DFT results

Task: estimate the r2SCAN result for rhombohedral ordered In0.8Ga0.2As0.8Sb0.2 (space group R3m, rhombohedral) (remark: without LO-TO splitting).
Answer: top optical phonon 248 cm⁻¹

Q: What does CHGNet 0.3.0 (machine-learned potential) give for Pd4InGaAl4 (space group C2/m) (-3% uniaxial strain along [001], other dimensions held) (remark: doubtful: it relaxed to a cell whose proportions differ from the given one's by over 8%)?
A: The lowest optical phonon at the zone centre (negative if imaginary) is 23.97 cm⁻¹.

Q: What does AK13 give for BeZn2S3 (space group P3m1)?
A: The mean electronic relative permittivity is 4.739, the long-wavelength refractive index (mean over directions) is 2.177 and the birefringence (extraordinary less ordinary index) is 0.020.

Task: estimate the r2SCAN result for MoFe8 (space group I4/mmm) (remark: doubtful).
Answer: density 8.350 g/cm³, mean distance to the nearest neighbour 2.462 Å, lattice constant a 8.615 Å, lattice constant c 2.909 Å and mean distance from the Fe site to its 14 nearest neighbours 2.660 Å